DFT results

crystal & space group & method & result \\
\hline
Sc2TlP & R-3m & r²SCAN & 3d orbital population per Sc atom (occupied states) 1.8; scandium 3d band centre (filled states only, Fermi level at zero) -2.20 eV; 6s orbital population per Tl atom (occupied states) 1.5; thallium 6s band centre (filled states only, Fermi level at zero) -6.49 eV; 6p orbital population per Tl atom (occupied states) 2.3; thallium 6p band centre (filled states only, Fermi level at zero) -1.68 eV \\
BiLa$_{2}$NF & I-4m2, #119 & r²SCAN & 5d orbital population per La atom (occupied states) 1.5; lanthanum 5d band centre (filled states only, Fermi level at zero) -3.25 eV; 4f orbital population per La atom (occupied states) 0.2; lanthanum 4f band centre (filled states only, Fermi level at zero) -2.18 eV; 6s orbital population per Bi atom (occupied states) 1.8; bismuth 6s band centre (filled states only, Fermi level at zero) -10.27 eV \\
Na3FeF6 & P21/c & r2SCAN+U & 3d orbital population per Fe atom (occupied states) 5.5; iron 3d band centre (filled states only, valence band top at zero) -4.92 eV; 2p orbital population per F atom (occupied states) 5.7; fluorine 2p band centre (filled states only, valence band top at zero) -1.94 eV \\
C$_{14}$H$_{10}$ClNO$_{2}$ & Cc, #9 & r2SCAN+rVV10 & 2p orbital population per C atom (occupied states) 2.7; carbon 2p band centre (filled states only, valence band top at zero) -5.10 eV; 1s orbital population per H atom (occupied states) 0.7; hydrogen 1s band centre (filled states only, valence band top at zero) -5.96 eV; 2p orbital population per O atom (occupied states) 4.5; oxygen 2p band centre (filled states only, valence band top at zero) -4.25 eV \\
GaInZn$_{2}$Rh$_{4}$ & P4/mmm, #123 & r²SCAN & 5p orbital population per In atom (occupied states) 2.3; indium 5p band centre (filled states only, Fermi level at zero) -3.82 eV; 4s orbital population per Ga atom (occupied states) 1.2; gallium 4s band centre (filled states only, Fermi level at zero) -7.23 eV; 4p orbital population per Ga atom (occupied states) 2.3; gallium 4p band centre (filled states only, Fermi level at zero) -3.86 eV \\
C$_{14}$H$_{14}$B$_{2}$N$_{2}$O$_{12}$Pt & P-1, #2 & r2SCAN+rVV10 & 2p orbital population per B atom (occupied states) 1.3; boron 2p band centre (filled states only, valence band top at zero) -5.76 eV; 2p orbital population per C atom (occupied states) 2.2; carbon 2p band centre (filled states only, valence band top at zero) -5.85 eV; 2p orbital population per O atom (occupied states) 4.7; oxygen 2p band centre (filled states only, valence band top at zero) -5.04 eV \\
BiZnAu$_{4}$ & P4/mmm, #123 & r²SCAN & 6p orbital population per Bi atom (occupied states) 3.2; bismuth 6p band centre (filled states only, Fermi level at zero) -3.82 eV \\
AuAgCs$_{4}$O & P2$_{1}$/m, #11 & r²SCAN & 5p orbital population per Cs atom (occupied states) 5.9; cesium 5p band centre (filled states only, valence band top at zero) -8.65 eV; 4d orbital population per Ag atom (occupied states) 10; silver 4d band centre (filled states only, valence band top at zero) -3.02 eV; 5d orbital population per Au atom (occupied states) 10; gold 5d band centre (filled states only, valence band top at zero) -2.51 eV \\